Task: estimate the r2SCAN+rVV10 result for the band of the rock of CH3 bonded to Si (mixed with the antisymmetric Si-C stretch of CH3 bonded to Si; motion of the slab's own bonds; the 3rd highest in wavenumber of 3 such; 2 modes per cell) at the reacting site before the step O-SiMe3* + SiH2Cl2 → O-SiH2Cl* + SiMe3Cl (earlier: SiMe3(NMe2) binds at O-H and loses NMe2 as HNMe2) on α-cristobalite SiO2(101) surface with 4.9 single silanol groups per nm² (1.6 nm² surface cell) (remark: not checked against measurements; less sure, as it couples to atoms that were held).
Answer: infrared intensity (per cell, field normal to the surface) 1.8 km/mol

Q: What does r2SCAN give for Zr-doped InP (F-43m, 6.1×10²⁰ cm⁻³, 3.12% of In sites substituted) (periodic neutral doping, host r2SCAN-rVV10 lattice, site symmetry -42m, without spin-orbit coupling) (remark: not checked against measurements; another form is close in energy, and other methods may prefer it; the band is ill-defined at some k-points; dopant states pin the Fermi level, so the carrier count is an estimate)?
A: The band velocity relative to the undoped band's (corrected for the array's band folding, conduction band, at the level that one electron per dopant would reach) is 0.79.

Task: estimate the r2SCAN with half a core hole result for an O atom (neighbours Zn at 2.04 Å (which has 4 O), In at 2.11 Å (5 O), In at 2.19 Å (5 O), In at 2.33 Å (6 O)) in non-crystalline In-Zn oxide of metal composition In:Zn = 1:2 (melt-quench model no. 2, without defects, 1 eV smearing, energy calibration from the experimental ZnO peak position) (remark: such values missed their lab check; a learned potential made the glass).
Answer: onset of the O K-edge absorption (where the cross-section reaches 0.25 Mb) 531.38 eV, centroid of the O K-edge absorption (over 528 to 548 eV) 538.26 eV, peak energy of the O K-edge absorption (1st of 2 peaks) 533.7 eV and peak energy of the O K-edge absorption (2nd of 2 peaks) 537.7 eV

Q: What does TASK give for an O vacancy with added NH near the interface of SiO2 on the polar faces of 4H-SiC (0.7 Å into the amorphous SiO2 from interface 2, the C face, (000-1), of 4H-SiC against SiO2) (remark: one site in one model; one charge is only metastable; its rebonding leaves an atom further out short of a bond; the same calculation in HSE06 missed its lab check)?
A: The transition level above valence band of 4H-SiC (0/-1) is 3.80 eV and the transition level above valence band of 4H-SiC (0/-2) is 3.23 eV.

Q: What does rev-vdW-DF2 give for a bilayer of GaSe-type GaInS2 (S-Ga-In-S from the bottom) on GaSe-type GaInS2 (S-In-Ga-S from the bottom) sliding from AbbA BaaB to AbbA CbbC stacking (sites lettered from the bottom, anions in capitals) (remark: not checked against measurements)?
A: The lattice constant (fixed at the lone layer's) is 3.734 Å and the peak interlayer shear stress (out of AbbA CbbC stacking) is 370 MPa.

Q: What does HSE06+rVV10 on r2SCAN+rVV10 geometries give for single Re atom on freestanding 1T-ZrS2 monolayer with one S vacancy in the top S layer (remark: not checked against measurements; a trap on the path costs more to leave)?
A: The barrier to pass through the sheet from where it lands (from above) is 1.28 eV and the barrier to pass through the sheet from where it lands (from below) is 2.24 eV.

Task: estimate the r2SCAN ΔSCF on r2SCAN+rVV10 geometries result for a Ta atom (bonded to 5 N, and to O of the surface) of intact adsorbed Ta(NMe2)5 on clean monoclinic ZrO2(-111) slab (surface concentration Γ = 0.75 nm⁻²) (remark: its lab check passed, but had no case like this; partly dissociated, with a bond stretched by over 18%; its calibration, in a metal, may not carry over; less sure for a transition metal in a compound).
Answer: core-level Ta 4f7/2 binding energy (from the vacuum level of the adsorbate-free surface, calibrated to one measured line) 30.22 eV

Task: estimate the HSE06 result for an O vacancy in amorphous In-Sn oxide (In:Sn = 1:1) (12 sampled sites that can trap electrons, Fermi level at the conduction band minimum) (remark: a learned potential made the glass; not checked against measurements).
Answer: share of sites whose stable charge is +2 83 % and share of sites whose stable charge is 0 17 %

Task: estimate the ωB97M-V/SMD//B3LYP-D4 with no outer waters result for aqueous-phase [Ge(C2H5NO2)(OH)(H2O)]+ (trigonal pyramidal, singlet, ligand bound by 1 carboxyl O, protonated at amine N; ligand, in any protonation state: glycinate).
Answer: Wiberg bond order from Ge to the ligand's carboxyl O 0.51, Wiberg bond order from Ge to hydroxide 0.81 and Wiberg bond order from Ge to water 0.41

Task: estimate the LAK on r2SCAN geometries result for an In atom (bonded to 5 O; 3.56 Å from the defect) at an O vacancy holding two H (charge +2; as one H on metal and a hydroxyl; the missing O was bonded to 3 In and 1 Ga; nearest metals In at 2.1 Å, Ga at 2.2 Å, In at 2.2 Å, In at 2.5 Å and In at 3.4 Å) in amorphous In-Ga oxide (In:Ga = 3:1) (remark: such values missed their lab check, which had only other elements; a learned potential made the glass).
Answer: quadrupole coupling C_Q of ¹¹⁵In -273 MHz

Task: estimate the ωB97M-V/SMD//B3LYP-D4 result for the aqueous cleavage of the Zr-O bond of Zr(OH)3-OZr(OH)3 (a cluster model of ZrO2) by F⁻ (6 further explicit waters, etchant at 1 mol/L, a path on which the metal first binds the new group) (remark: this method missed its lab check; includes the metal's uptake of water; the metal may hold too few waters; forms with a further bridge, which can be much lower, were left out).
Answer: Gibbs energy of the reactant complex relative to the separated reactants (25 °C) -93.2 kJ/mol, Gibbs energy of the first transition state relative to the separated reactants (Zr-F forms, 25 °C) -57.9 kJ/mol, Gibbs energy of the intermediate relative to the separated reactants (with the bond whole and a new group other than water on the metal, 25 °C) -128.6 kJ/mol, Gibbs energy of the second transition state relative to the separated reactants (Zr-O breaks, 25 °C) -74.5 kJ/mol and Gibbs energy of the product complex relative to the separated reactants (25 °C) -110.3 kJ/mol

Task: estimate the PBE0-D3(BJ)/SMD//B3LYP-D4 result for the aqueous reaction HCl + ZrF3(OSi(OH)3) → Si(OH)4 + ZrF3Cl (undissociated molecules at 1 mol/L in pure water, no explicit solvent) (remark: checked against only a few measurements).
Answer: Gibbs energy of reaction at 25 °C -13.6 kJ/mol

Task: estimate the r2SCAN result for Ti_Si-C_i in 4H-silicon carbide (4H polytype, charge -1, Cs symmetry, local vibrational mode: the 2nd highest of 3, an asymmetric Si-C-Ti stretch) (remark: may lie within the host's longitudinal optical band).
Answer: share of the mode's kinetic energy (on the defect's C) 0.42, share of the mode's kinetic energy (on a C 1.38 Å from the defect's C) 0.30, share of the mode's kinetic energy (on a Si 1.71 Å from the defect's C) 0.14 and angle of the motion from the c axis (for the defect's C) 19 degrees

Q: What does r2SCAN+rVV10 give for the ligand transfer F* + CH3COCl → Cl* + CH3COF, which hands Cl to a top Ga atom (originally bonded to 3 F and 2 O) on fluorinated β-Ga2O3(010), with 11.6 F per nm² (1.37 nm² cell) (remark: this method missed its lab check on barriers; a lower path may exist; a more strongly bound state lies off this path; the barrier may be largely the molecule's release from another site; the ligand ends on another atom; the saddle covers only part of the step; the surface is metastable, as it has a lower form)?
A: The overall barrier (largest rise from any state to a later one, desorption included) is 0.70 eV.

Q: What does HSE06 ΔSCF on r2SCAN+rVV10 geometries give for a surface O atom (bonded to 2 Ti, and to Mo of the adsorbate; 0.9 Å below the adsorbate-free surface's top heavy atom) beside intact adsorbed MoO2Cl2 on TiO2(001) (anatase, hydroxylated, terminal OH at 4.7 nm⁻²) (surface concentration Γ = 0.78 nm⁻²) (remark: its lab check passed, but had no case like this; the real surface's full reconstruction is left out)?
A: The core-level O 1s binding energy (from the vacuum level of the adsorbate-free surface, calibrated to one measured line) is 536.59 eV and the core-level O 1s binding-energy shift (relative to the substrate's own line) is 0.83 eV.

Task: estimate the rev-vdW-DF2//r2SCAN+rVV10 result for the reaction NMe2* → MeN=CH2* + H* (ligand's decomposition on a metal; following HNMe2 → NMe2* + H) on bare Pt(111) (1.07 nm² cell) (remark: not checked against measurements; its electronic state is in doubt).
Answer: reaction energy -0.51 eV

Q: What does r2SCAN+rVV10 give for antipolar orthorhombic (Pbca) Hf0.5Zr0.5O2 with La on 6.25% of the cation sites and H on 3.12% of the anion sites (stress-free, one quasi-random Hf15Zr15La2O62H2 cell) (remark: not checked against measurements)?
A: The shortest edge of the pseudocubic cell is 5.044 Å, the middle edge of the pseudocubic cell is 5.102 Å and the longest edge of the pseudocubic cell is 5.263 Å.

Task: estimate the PBE0-D3(BJ)/SMD//B3LYP-D4 result for the aqueous cleavage of the Si-O bond of Si(OH)3-OC2H5 (a cluster model of deposited SiO2) by OH⁻ (3 further explicit waters, etchant at 1 mol/L, associative path) (remark: this method missed its lab check).
Answer: Gibbs energy barrier at 25 °C (largest rise from the reactants or any minimum reached first) 52.9 kJ/mol and log10 of the Eyring rate per bond in s⁻¹ (25 °C, 1 mol/L of etchant) 3.5

Q: What does RPBE//rev-vdW-DF2 give for the reaction CO2* → CO* + O* on Ni-terminated δ-Ni2Si(100) (axes b < a < c) precovered with 5.7 CO per nm² (supercell area of 1.05 nm²) (remark: the layer rearranges into a higher form than its reference, and a lower one may exist)?
A: The reverse activation barrier from the separately adsorbed products is 1.37 eV and the energy of the transition state relative to the gas-phase reactant is 1.22 eV.

Q: What does r2SCAN with semicore states give for an O atom (bonded to 1 In, 1 Ga and 1 Zn at 1.91 to 2.22 Å) in a-InGaZnO (In:Ga:Zn = 3:2:1) (sample 6, generated by quenching, no defect introduced) (remark: such values missed their lab check; a learned potential made the glass)?
A: The quadrupole coupling C_Q of ¹⁷O is 3.99 MHz.

Q: What does LAK on r2SCAN geometries give for an O atom (neighbours Ga at 1.85 Å (which has 4 O), Ga at 1.88 Å (4 O), Zn at 2.05 Å (5 O); 2.89 Å from the defect) at an O vacancy with one H 3.7 Å away (charge 0; as H on metal; the missing O was bonded to 1 In and 2 Ga; the metals nearest to the vacant site are In at 1.7 Å, Ga at 1.8 Å, In at 2.7 Å, Ga at 2.8 Å and Ga at 3.2 Å) in a-InGaZnO (In:Ga:Zn = 1:2:1) (remark: a learned potential made the glass; it may ionize in a larger cell; this form is never the stable one in HSE06)?
A: The net s spin on the atom (in its PAW sphere) is 0.011 electrons and the net p spin on the atom (in its PAW sphere) is 0.062 electrons.

Task: estimate the RPBE on rescaled r2SCAN geometries result for a free-standing 1.18 nm thick (100) film of cubic AlMo3 (Pm-3n, no. 223) (9-layer slab, Al/Mo-terminated on both sides) (remark: not checked against measurements).
Answer: excess energy over the bulk crystal (0 K, surplus atoms referred to Al metal) 0.389 eV/atom and excess energy per nominal surface area (0 K, surplus atoms referred to Al metal) 2.38 J/m²

Task: estimate the r2SCAN+rVV10 result for the reaction Cu(OH)2* → Cu vacancy + Cu(OH)2(g) at a top Cu atom (originally bonded to 4 Cl) on CuCl2(001) (1.67 nm² supercell) (remark: not checked against measurements; a lower magnetic state may exist; a structure isn't fully relaxed).
Answer: desorption energy of the etch product 4.18 eV

Q: What does HSE06-D3(BJ)//r2SCAN+rVV10 give for the reaction O-H* + SnMe(NMe2)3 → O-SnMe(NMe2)2* + HNMe2 (first ligand exchange) on hydroxylated α-Al2O3(0001) surface with 15.3 nm⁻² of bridging OH (cell area 1.37 nm²) (remark: not checked against measurements; includes a rearrangement after desorption; other bonds change too)?
A: The desorption energy of the gaseous product is -1.02 eV.

Task: estimate the r2SCAN+rVV10//rev-vdW-DF2 result for the reaction Si3H8* → SiH3SiH2SiH2* + H* on Si-terminated tetragonal MoSi2(112) precovered with 4.0 PF3 per nm² (supercell area of 1.24 nm²) (remark: the same calculation in rev-vdW-DF2 missed its lab check on clean surfaces' barriers; the layer has a lower arrangement that the search missed; the surface itself rearranges; counts from the reactant's rearranged layer; the top may be too high, as its layer is in a higher form than the reactant's; the search may have missed a lower arrangement of the layer).
Answer: energy of the transition state relative to the gas-phase reactant -0.17 eV and energy of the transition state less that on the clean surface, both relative to the gas 0.04 eV

Task: estimate the PBEsol result for the band of the antisymmetric C-H stretch of CH3 bonded to O (2 modes per cell) at the reacting site before the step OMe* → O* + CH3* (earlier: OMe is adsorbed alone) on bare Ru(0001) surface (1.0 nm² surface cell) (remark: not checked against measurements).
Answer: infrared intensity (per cell, field normal to the surface) 0.0 km/mol

Q: What does ωB97X-D3(BJ) give for the transition state of the gas-phase protolysis Al(N(CH3)2)3 + N2H4 → Al(N(CH3)2)2(NH2NH) + HN(CH3)2 (on the singlet potential energy surface)?
A: The Al-N distance (breaking bond) is 1.94 Å, the Al-N Mayer bond order (breaking bond) is 0.71, the H-N distance (breaking bond) is 1.28 Å, the H-N Mayer bond order (breaking bond) is 0.45, the Al-N distance (forming bond) is 1.97 Å and the Al-N Mayer bond order (forming bond) is 0.74.

Task: estimate the HSE06 result for Hf on Y's site next to N on O's site in cubic Y2O3 (Ia-3) (charge -1, spin 1/2, on the Y site with 6 O at a mean 2.28 Å, about C1 symmetry, nucleus: Y with 6 O at 2.28 to 2.36 Å, with the most spin) (remark: hardly checked against measurements for such a metal; the orbital term is left out, and may be large; the isotropic part lacks core polarization).
Answer: principal ⁸⁹Y hyperfine value (smallest in size) -43.8 MHz, principal ⁸⁹Y hyperfine value (middle in size) -44.1 MHz and principal ⁸⁹Y hyperfine value (largest in size) -50.2 MHz

Task: estimate the r2SCAN+rVV10 result for the reaction O-SnBr3* + H2O → O-SnBr2(OH)* + HBr (co-reactant's ligand exchange; following O-H* + SnBr4 → O-SnBr3* + HBr; the grafted Sn is bonded to one O and one OH of the surface) on wurtzite-phase ZnO(0001) ALD starting surface with 5.6 bridging hydroxyls (OH) per nm² (1.08 nm² supercell) (remark: other bonds change too; the polar slab has an unscreened field; the reference surface relaxed to a lower form; the saddle covers only part of the step; the saddle may be that of another motion).
Answer: zero-point correction to the activation barrier (from the adsorbed state) -0.08 eV and zero-point correction to the transition-state energy (relative to the separated reactants) 0.06 eV

Task: estimate the PBEsol on HSE06 geometries result for Sc_Hf-W_Hf in HZO (Pc, no. 7) (polar orthorhombic phase, Hf and Zr in alternate (001) planes, charge 0, spin 1/2, about C1 symmetry, nucleus: Zr with 7 O at 2.03 to 2.27 Å, 3.41 Å from the atom with the most spin) (remark: hardly checked against measurements for such a metal; the isotropic part lacks core polarization).
Answer: axial ⁹¹Zr hyperfine coupling b (A∥ = a + 2b) -0.86 MHz

Task: estimate the PBEsol+SOC + Landauer transport result for Al at the Σ3 (112)[1-10] symmetric tilt grain boundary (coherent twin) in bcc W (substituting for W, 8.13 solute atoms per nm²) (remark: the same calculation in r2SCAN missed its lab check on pure metals' clean boundaries; may not be converged).
Answer: specific resistance added to the clean boundary's 0.69 fΩ m², specific resistance 1.87 fΩ m², mean electron reflection probability 59.4 % and Landauer conductance per area 0.3171 ×10¹⁵ S/m²

Q: What does r2SCAN+rVV10//rev-vdW-DF2 give for CO(ads) → C(ads) + O(ads) on Mo(110) covered with 6.2 Br atoms nm⁻² (supercell area of 1.12 nm²) (remark: the same calculation in rev-vdW-DF2 missed its lab check on clean surfaces' barriers; the barrier may be too high, as the path starts above the reactants' lowest state)?
A: The activation barrier from the adsorbed reactant is 1.04 eV, the reverse activation barrier from the separately adsorbed products is 2.73 eV and the energy of the transition state less that on the clean surface, both relative to the gas is 0.30 eV.